Nb₂SiTe₄ (space group No. 2) / r2SCAN+rVV10 / lattice thermal conductivity along a at 300 K by the Boltzmann equation in r2SCAN: 18.58 W/(m K) / lattice thermal conductivity along b at 300 K by the Boltzmann equation in r2SCAN: 3.25 W/(m K) / lattice thermal conductivity along c at 300 K by the Boltzmann equation in r2SCAN: 17.56 W/(m K) / free path beyond which half of the heat is carried at 300 K by the Boltzmann equation in r2SCAN: 127.7 nm / mean lattice thermal conductivity with one isotope of each element at 300 K by the Boltzmann equation in r2SCAN: 13.00 W/(m K) / share of the heat-carrying phonons' scattering that is by four-phonon collisions at 300 K by the Boltzmann equation in r2SCAN: 2.3 %
BaInP₂N₅ (space group No. 19), wavelength: 248, thickness: 2000, diameter: 50, bias: 3, gap: HSE06, bands: semilocal / AMSET (on r2SCAN's bands) / mobility of electrons in the photodiode: 32.2 cm²/(V s) / mobility of holes in the photodiode: 1.0 cm²/(V s)
Ta₂Ru₄CuGe (space group No. 123) / r2SCAN meta-GGA / shear modulus: 112 GPa / Young's modulus: 294 GPa
Ca₂Pd₂Pt₂P₃ (space group No. 119) / the Boltzmann equation for a metal (on r2SCAN's electron-phonon coupling, with PBEsol's spin-orbit correction) / mean free path of electrons at 300 K in r2SCAN, with any correction for spin-orbit coupling: 4.9 nm / phonon-limited resistivity at 300 K: 50.63 μΩ cm / resistivity at 300 K of a square wire 8 nm wide in r2SCAN, with any correction for spin-orbit coupling: 54.6 μΩ cm / Drude lifetime of the electrons at 300 K in r2SCAN, with any correction for spin-orbit coupling: 9.2 fs / ratio of the highest to the lowest resistivity by direction in r2SCAN, with any correction for spin-orbit coupling: 3.10 / phonon-limited resistivity at 300 K along the best direction in r2SCAN, with any correction for spin-orbit coupling: 39.20 μΩ cm